First-principles data

With HSE06 on r2SCAN geometries, we obtain for a Ga atom (bonded to 4 O at 1.81 to 1.91 Å) (the lower in coupling of 2 such) in InGaZnO₄ (amorphous, quench rate = 270 K/ps) (defect-free, quenched sample 6) (remark: such values missed their lab check; a learned potential made the glass) a C_Q (e²qQ/h) of ⁷¹Ga of 13.1 MHz.